Computed values

formula & space group & observed & method & net spin moment [μB per atom] \\
\hline
NiRhTaO6 & P42nm & - & r2SCAN+U & 0.0 \\
MoNi15Zn4 & P4/mmm, tetragonal & - & r2SCAN & 0.0 \\
Fe3Ni13 & Amm2 & - & r2SCAN & 1.1 \\
K4Os2OCl10 & I4/mmm, tetragonal & - & r2SCAN+rVV10 & 0.0 \\
CuMg6ZnO8 & P4/mmm & - & r2SCAN+U & 0.0 \\
Fe4Co3 & I4/mmm, tetragonal & - & r2SCAN & 2.4 \\
PaPu2Zn6 & R-3m & - & r2SCAN & 1.4 \\
Pb2CoTeO6 & R-3 & - & r2SCAN+U & 0.0 \\
MgCo3O6 & C2 & - & r2SCAN+U & 0.0 \\
Mn2Ga & Pnma, orthorhombic & Mn2Ga (D022, I4/mmm): saturation moment per atom 0.47 μB & r2SCAN & 0.0 \\
Y6PuO12 & R-3, rhombohedral & - & r2SCAN+U & 0.0 \\
CuBrCl & Cmc21 & - & r2SCAN+rVV10 & 0.0 \\
Tl4MoF7 & C2/m & - & r2SCAN+U & 0.0 \\
Ba4Fe4O11 & P1 & - & r2SCAN+U & 0.0 \\
AcCdCr2O8 & I-4m2, tetragonal & - & r2SCAN+U & 0.0 \\
CoPaUS4 & P-1, triclinic & - & r2SCAN & 0.0 \\